Computed values

r2SCAN ΔSCF run on amorphous InGaZnO₄ cooled from the melt at 270 K/ps, O atom (neighbours Ga at 1.86 Å (which has 5 O), Ga at 1.86 Å (3 O), Ga at 2.16 Å (5 O); 3.13 Å from the defect) at an O vacancy (charge 0; the missing O was bonded to 1 In and 2 Ga; nearest metals Ga at 1.4 Å, Ga at 1.5 Å, In at 2.3 Å, In at 3.3 Å and In at 3.7 Å) (remark: not checked against measurements; a learned potential made the glass; includes a lasting rearrangement of the glass) finished: core-level O 1s binding-energy shift (relative to its element's mean in the defect-free film) = 0.17 eV